Calculated properties

ordered AlSb<sub>0.5</sub>As<sub>0.5</sub> (space group P-4m2, no. 115), H in an interstitial position; r2SCAN+rVV10, against HSE06's band edges; donor transition level below the conduction band minimum 0.77 eV; E<sub>A</sub> − E<sub>V</sub> 0.56 eV; deepest defect level measured from the nearest band edge 0.56 eV; E<sub>f</sub>(H_i⁺, E<sub>F</sub> = E<sub>VBM</sub>) 1.32 eV
reidite-type HfSiO<sub>4</sub>, Au in an interstitial position; r2SCAN, against HSE06's band edges; donor transition level below the conduction band minimum 2.00 eV; E<sub>A</sub> − E<sub>V</sub> 4.73 eV; deepest defect level measured from the nearest band edge 2.00 eV
BeAl<sub>2</sub>O<sub>4</sub> (space group Fd-3m, no. 227), Cl in an interstitial position; r2SCAN, against HSE06's band edges; donor transition level below the conduction band minimum 3.70 eV; E<sub>A</sub> − E<sub>V</sub> 5.60 eV; deepest defect level measured from the nearest band edge 3.70 eV
Pr6Dy9H4O15F11 (space group Cm), Ca on Dy's site; r2SCAN, against HSE06's band edges (remark: 4f levels left out); donor transition level below the conduction band minimum 2.41 eV; deepest defect level measured from the nearest band edge 2.41 eV; E<sub>A</sub> − E<sub>V</sub> 2.58 eV
TmCu₃I₃Cl₃ (space group P3̄1m), hydrogen interstitial; r2SCAN+rVV10, against HSE06's band edges (remark: 4f levels left out); donor transition level below the conduction band minimum 2.48 eV; E<sub>A</sub> − E<sub>V</sub> 0.61 eV; deepest defect level measured from the nearest band edge 0.61 eV
layered LiNbO<sub>2</sub>, H in an interstitial position; r2SCAN, against HSE06's band edges; donor transition level below the conduction band minimum 0.86 eV; E<sub>A</sub> − E<sub>V</sub> 1.93 eV; deepest defect level measured from the nearest band edge 0.86 eV
ordered In<sub>0.5</sub>Ga<sub>1.5</sub>O<sub>3</sub> (space group Cm, no. 8), H in an interstitial position; a hydrogen-like model (on r2SCAN's band mass) (remark: a hydrogen-like estimate); donor transition level below the conduction band minimum 0.03 eV; deepest defect level measured from the nearest band edge 0.03 eV
RbNa<sub>2</sub>BiTe<sub>3</sub> (space group P2<sub>1</sub>3, no. 198), H in an interstitial position; r2SCAN+rVV10, against HSE06's band edges; donor transition level below the conduction band minimum 0.94 eV; E<sub>A</sub> − E<sub>V</sub> 1.29 eV; deepest defect level measured from the nearest band edge 0.94 eV
GaB4As5 (space group I-4), interstitial H; r2SCAN+rVV10, against HSE06's band edges; donor transition level below the conduction band minimum 1.17 eV; E<sub>A</sub> − E<sub>V</sub> 0.86 eV; deepest defect level measured from the nearest band edge 0.86 eV; E<sub>f</sub>(H_i⁺, E<sub>F</sub> = E<sub>VBM</sub>) 1.84 eV
ZnBe<sub>3</sub>Te<sub>4</sub> (space group P6<sub>3</sub>mc, no. 186), H in an interstitial position; r2SCAN, against HSE06's band edges; donor transition level below the conduction band minimum 1.84 eV; E<sub>A</sub> − E<sub>V</sub> 0.66 eV; deepest defect level measured from the nearest band edge 0.66 eV; E<sub>f</sub>(H_i⁺, E<sub>F</sub> = E<sub>VBM</sub>) 1.52 eV
BaGeSi<sub>5</sub>N<sub>8</sub> (space group Cc, no. 9), B substituting for Si; r2SCAN, against HSE06's band edges; donor transition level below the conduction band minimum 3.58 eV; E<sub>A</sub> − E<sub>V</sub> 1.61 eV; deepest defect level measured from the nearest band edge 1.61 eV
Mg<sub>31</sub>Zn<sub>8</sub>RuO<sub>40</sub> (space group P4/mmm, no. 123), H in an interstitial position; r2SCAN, against HSE06's band edges; donor transition level below the conduction band minimum 1.14 eV; deepest defect level measured from the nearest band edge 1.14 eV; E<sub>A</sub> − E<sub>V</sub> 1.94 eV; E<sub>f</sub>(H_i⁺, E<sub>F</sub> = E<sub>VBM</sub>) 1.84 eV
AlF3 (space group P4/nmm), interstitial Cl; r2SCAN, against HSE06's band edges; donor transition level below the conduction band minimum 6.37 eV; deepest defect level measured from the nearest band edge 4.96 eV; E<sub>A</sub> − E<sub>V</sub> 4.96 eV
BiAs<sub>3</sub>O<sub>6</sub> (space group P2<sub>1</sub>, no. 4), Ge substituting for As; r2SCAN+rVV10, against HSE06's band edges (remark: relaxed again to a b axis 7% shorter than its try's); donor transition level below the conduction band minimum 2.34 eV; E<sub>A</sub> − E<sub>V</sub> 1.83 eV; deepest defect level measured from the nearest band edge 1.83 eV
Li<sub>2</sub>CdSiS<sub>4</sub> (space group Pmn2<sub>1</sub>, no. 31), P substituting for S; r2SCAN, against HSE06's band edges; donor transition level below the conduction band minimum 2.49 eV; E<sub>A</sub> − E<sub>V</sub> 2.04 eV; deepest defect level measured from the nearest band edge 1.82 eV; acceptor PL peak energy 1.45 eV; classical barrier for nonradiative carrier capture 0.88 eV
SrCa2O3 (space group P-3m1), interstitial Ru; r2SCAN, against HSE06's band edges; donor transition level below the conduction band minimum 1.86 eV; E<sub>A</sub> − E<sub>V</sub> 3.78 eV; deepest defect level measured from the nearest band edge 2.44 eV
Li3CuS2 (space group P42/mcm), Ni on Cu's site; r2SCAN, against HSE06's band edges; donor transition level below the conduction band minimum 2.24 eV; deepest defect level measured from the nearest band edge 0.94 eV; E<sub>A</sub> − E<sub>V</sub> 2.16 eV; classical barrier for nonradiative carrier capture 1.24 eV; acceptor PL peak energy 1.63 eV
NaSn2I5 (space group Pbam), interstitial H; r2SCAN, against HSE06's band edges (remark: relaxed again to an a axis 9% longer than its try's); donor transition level below the conduction band minimum 1.17 eV; E<sub>A</sub> − E<sub>V</sub> 1.27 eV; deepest defect level measured from the nearest band edge 1.17 eV; E<sub>f</sub>(H_i⁺, E<sub>F</sub> = E<sub>VBM</sub>) 0.32 eV
AgCuWS<sub>4</sub> (space group I222, no. 23), H in an interstitial position; r2SCAN+rVV10, against HSE06's band edges; donor transition level below the conduction band minimum 1.11 eV; E<sub>A</sub> − E<sub>V</sub> 2.05 eV; deepest defect level measured from the nearest band edge 1.11 eV; E<sub>f</sub>(H_i⁺, E<sub>F</sub> = E<sub>VBM</sub>) 0.60 eV
Ag<sub>2</sub>ZnSiO<sub>4</sub> (space group Pc, no. 7), N substituting for O; r2SCAN, against HSE06's band edges; donor transition level below the conduction band minimum 1.42 eV; deepest defect level measured from the nearest band edge 0.81 eV; dopant acceptor ionization energy E<sub>A</sub> − E<sub>V</sub> 1.90 eV
SiNF (space group Pca2<sub>1</sub>, no. 29), Na in an interstitial position; r2SCAN+rVV10, against HSE06's band edges; donor transition level below the conduction band minimum 1.78 eV; E<sub>A</sub> − E<sub>V</sub> 5.54 eV; deepest defect level measured from the nearest band edge 1.78 eV
HgBe<sub>2</sub>Te<sub>3</sub> (space group I-4m2, no. 119), H in an interstitial position; r2SCAN, against HSE06's band edges; donor transition level below the conduction band minimum 1.40 eV; E<sub>A</sub> − E<sub>V</sub> 0.53 eV; deepest defect level measured from the nearest band edge 0.53 eV; formation energy of H_i⁺ at the VBM relative to H<sub>2</sub> gas 1.32 eV
PbTiI<sub>6</sub> (space group P-3m1, no. 164), H in an interstitial position; r2SCAN+rVV10, against HSE06's band edges; donor transition level below the conduction band minimum 1.10 eV; E<sub>A</sub> − E<sub>V</sub> 1.38 eV; deepest defect level measured from the nearest band edge 1.10 eV
Ba2BiAlSeS4 (space group Pnma), Mg on Al's site; r2SCAN+rVV10, against HSE06's band edges; donor transition level below the conduction band minimum 2.38 eV; magnesium acceptor ionization energy 0.72 eV; deepest defect level measured from the nearest band edge 0.72 eV
HgBeTe₂ (space group I4̄2d), hydrogen interstitial; r2SCAN+rVV10, against HSE06's band edges; donor transition level below the conduction band minimum 1.09 eV; E<sub>A</sub> − E<sub>V</sub> 0.54 eV; deepest defect level measured from the nearest band edge 0.54 eV; E<sub>f</sub>(H_i⁺, E<sub>F</sub> = E<sub>VBM</sub>) 1.17 eV
Sr<sub>2</sub>Al<sub>2</sub>S<sub>5</sub> (space group C2/c, no. 15), Fe substituting for Al; r2SCAN, against HSE06's band edges; donor transition level below the conduction band minimum 4.00 eV; E<sub>A</sub> − E<sub>V</sub> 2.19 eV; deepest defect level measured from the nearest band edge 2.18 eV
Cu<sub>2</sub>SiSe<sub>3</sub> (space group Cc, no. 9), H in an interstitial position; r2SCAN+rVV10, against HSE06's band edges; donor transition level below the conduction band minimum 1.05 eV; E<sub>A</sub> − E<sub>V</sub> 0.40 eV; deepest defect level measured from the nearest band edge 0.40 eV
NaInO<sub>2</sub> (space group R-3m, no. 166), H in an interstitial position; a hydrogen-like model (on r2SCAN's band mass) (remark: a hydrogen-like estimate); donor transition level below the conduction band minimum 0.05 eV; deepest defect level measured from the nearest band edge 0.05 eV
antiperovskite Sr3SbN (space group Pm-3m), interstitial H; a hydrogen-like model (on r2SCAN+rVV10's band mass) (remark: a hydrogen-like estimate); donor transition level below the conduction band minimum 0.01 eV; deepest defect level measured from the nearest band edge 0.01 eV
inverse perovskite Ba<sub>3</sub>SiO, H in an interstitial position; a hydrogen-like model (on r2SCAN's band mass) (remark: a hydrogen-like estimate); donor transition level below the conduction band minimum 0.01 eV; deepest defect level measured from the nearest band edge 0.01 eV
K3BiTe3 (space group P213), interstitial H; r2SCAN+rVV10, against HSE06's band edges; donor transition level below the conduction band minimum 0.97 eV; E<sub>A</sub> − E<sub>V</sub> 1.40 eV; deepest defect level measured from the nearest band edge 0.97 eV
Al<sub>3</sub>BO<sub>6</sub> (space group Pnma, no. 62), Cl in an interstitial position; r2SCAN, against HSE06's band edges; donor transition level below the conduction band minimum 4.55 eV; E<sub>A</sub> − E<sub>V</sub> 3.02 eV; deepest defect level measured from the nearest band edge 3.02 eV